compound & case & method & remark & result \\
\hline
diamond (C) & tungsten on a lattice site (W_C), charge 0, spin 1, about Td symmetry, nucleus: C with 4 C at 1.52 to 1.54 Å, 5.07 Å from the atom with the most spin, mean of 12 alike & r2SCAN on HSE06 geometries & in a test radical the isotropic part was over 25% off the all-electron value & carbon-13 contact hyperfine coupling 1.24 MHz; dipolar ¹³C hyperfine coupling constant T (A∥ = a_iso + 2T) 0.14 MHz \\
4H-CSi & scandium-carbon pair (Sc_Si–C_i), 4H polytype, charge 0, spin 1/2, on the quasi-cubic site of Si, about Cs symmetry, nucleus: C with 4 Si at 1.87 to 1.89 Å, 3.01 Å from the atom with the most spin, mean of 2 alike & PBEsol on HSE06 geometries & - & carbon-13 contact hyperfine coupling 14.6 MHz; dipolar ¹³C hyperfine coupling constant T (A∥ = a_iso + 2T) 1.90 MHz; local spin population from Voronoi analysis 0.019 electrons \\